Computed values

Mn3FePt4 (P4/mmm) was studied in rVV10 (remark: not the ground state), where its enthalpy of formation equals -0.2 eV/atom.
CdCu2I4 (I-42m) was studied in PBEsol, where its enthalpy of formation equals -0.5 eV/atom.
Within r2SCAN, Rb2Ga2As2O (C2/m) is found to have an enthalpy of formation of -1.0 eV/atom.
Li2BaSnSTeSe2 (Cm) was studied in HSE06, where its enthalpy of formation equals -1.3 eV/atom.
Zr3MnAl3Si2 (P-62m) was studied in r2SCAN, where its enthalpy of formation equals -0.6 eV/atom.
MgTlO6I (P312) was studied in r2SCAN (remark: doubtful: two programs disagree under PBEsol), where its enthalpy of formation equals -1.2 eV/atom.
Within rVV10, Sn4H6Cl10Si4 (P-1) is found to have an enthalpy of formation of -0.6 eV/atom.
Within r2SCAN, BeFe2Si (P4/mmm) is found to have an enthalpy of formation of -0.1 eV/atom.
Within r²SCAN+D3(BJ), Sr3Bi2Se4Te2 (R-3m) is found to have an enthalpy of formation of -1.5 eV/atom.
Within PBEsol, AgGa6Sn (Amm2) is found to have an enthalpy of formation of 0.0 eV/atom.
MnAlB (Cmmm) was studied in optB86b-vdW (remark: doubtful: it includes the strain energy of another functional's geometry), where its enthalpy of formation equals -0.4 eV/atom.
Lu2NBi (P4/nmm) was studied in r2SCAN, where its enthalpy of formation equals -1.4 eV/atom.
Within HSE06, Ga2B2As3Sb (P3m1) is found to have an enthalpy of formation of 0.1 eV/atom.
Sr3Fe2O4Br2 (I4/mmm) was studied in r2SCAN, where its enthalpy of formation equals -2.3 eV/atom.
Within SevenNet-0 (machine-learned potential), Lu4CS3 (Cmmm) is found to have an enthalpy of formation of -1.7 eV/atom.
Within PBEsol, Hf4NiPd7Sn4 (P-43m) is found to have an enthalpy of formation of -0.7 eV/atom.
Within r²SCAN+D3(BJ), C9H6FNO3S (P-1) is found to have an enthalpy of formation of -0.3 eV/atom.
Within PET-OMat-S (machine-learned potential), Nb2MnRu3 (P4/mmm) (remark: not the ground state) is found to have an enthalpy of formation of -0.2 eV/atom.
CaLaFe4Si4 (P4/mmm) was studied in HSE06, where its enthalpy of formation equals 0.0 eV/atom.
FePt3Co8 (P2/m) was studied in PBEsol, where its enthalpy of formation equals -0.1 eV/atom.
Ba2I3Br (P-3m1) was studied in PBEsol, where its enthalpy of formation equals -2.0 eV/atom.
Ti3Nb4N7 (R-3m) was studied in PET-OMat-S (machine-learned potential), where its enthalpy of formation equals -1.3 eV/atom.
Within HSE06, ZrTi2SnS8 (P3m1) (remark: doubtful: it includes the strain energy of another functional's geometry) is found to have an enthalpy of formation of -1.2 eV/atom.
Within r2SCAN, LiHSe (lithium hydroselenide) (Pmc2_1) is found to have an enthalpy of formation of -0.7 eV/atom.